Computed values

We ran the study of a defect (r2SCAN, against HSE06's band edges) on Rh on Ta's site in Li8TaNb7O24 (space group R3) and found that its defect formation energy E_f (EF at midgap, most favorable chemical potentials) is 1.45 eV. When CoZn15Sn16Sb16As16 (space group P1) is calculated with r2SCAN+rVV10, the net magnetization is 0.00 μ_B/atom. When SrGeO3 (space group Pm-3m) is calculated with the study of doping limits (r2SCAN, against HSE06's band edges), the lowest Fermi level attainable by p-type doping, referenced to the VBM is 0.93 eV. When the (100) surface of carrollite (CuCo2S4) is calculated with r2SCAN, the ΔE_ads of undissociated H2 at the r²SCAN level is -0.22 eV. When Ba17Cr12SnS36 (space group P1) is calculated with HSE06, the average volume per atom is 23.7 Å3/atom. We ran r2SCAN on Mg2CdWO6 (space group R3) and found that its calculated density is 6.47 g/cc, its E_compound − E_competing phases is 26 meV per atom and its cohesion energy is 5.36 eV atom⁻¹. We ran r2SCAN on Cr3GaC2 (space group P6_3/mmc) and found that its formation energy from the elements is -0.06 eV atom⁻¹. We ran r2SCAN+U on the (101) surface of Cu5O2(AsO4)2 (space group P-1) and found that its surface energy is 0.75 J m-2. We ran r2SCAN on Ca4N2HBr (space group R-3m) and found that its average volume per atom is 18.1 Å3/atom. We ran r2SCAN on the (100) surface of TiFeCo4Si2 (space group P4/mmm) and found that its surface energy is 2.37 J m-2. We ran r2SCAN on the (110) surface of MgCu4In (space group F-43m) and found that its surface energy is 1.39 J m-2. We ran a hydrogen-like model (on r2SCAN+rVV10's band mass) on Sc_Cd in Cd2SnSiAs4 (space group I-4) (remark: a hydrogen-like estimate) and found that its donor level below the CBM (HSE06) is 0.00 eV and its ionisation energy of the defect's deepest level with respect to the nearer band edge (HSE06) is 0.00 eV. When Ba3Pd2Zn (space group Pnma) is calculated with r2SCAN, the formation energy from the elements is -0.48 eV atom⁻¹. We ran r2SCAN on the (211) surface of Cu8Sn (space group I4/mmm) and found that its surface energy is 1.36 J m-2. When the (110) surface of CaC2 (space group I4/mmm) is calculated with band alignment in G0W0 (on r2SCAN's bands), the ionization energy (G0W0) is 6.39 eV and the depth of the G0W0 conduction band minimum below the vacuum level at the most stable surface is 2.88 eV. We ran r2SCAN, against HSE06's band edges on H_i in ZrO2 (space group Pca2_1) and found that its position of the defect's donor level below E_CBM is 1.62 eV, its deepest defect energy level (above the VBM or below the CBM, whichever is closer) is 1.62 eV, its acceptor charge transition level referenced to the VBM is 3.87 eV and its H⁺ interstitial formation energy at the top of the valence band (chemical potential from H2 gas) is -1.88 eV.